DFT results

* Mo<sub>3</sub>Mn (Fm-3m, no. 225), (331) face: r2SCAN meta-GGA E<sub>surf</sub> 2.79 J m⁻²
* Li<sub>6</sub>LaAs<sub>3</sub> (P31m, no. 157), (2-1-12) face: r2SCAN meta-GGA E<sub>surf</sub> 0.64 J m⁻²
* WSi<sub>2</sub>B<sub>2</sub> (Aea2, no. 41), (010) face: r2SCAN meta-GGA E<sub>surf</sub> 1.88 J m⁻²
* Ca<sub>4</sub>ScO<sub>4</sub>N (I4/mmm, no. 139), (110) face: r2SCAN meta-GGA E<sub>surf</sub> 0.77 J m⁻²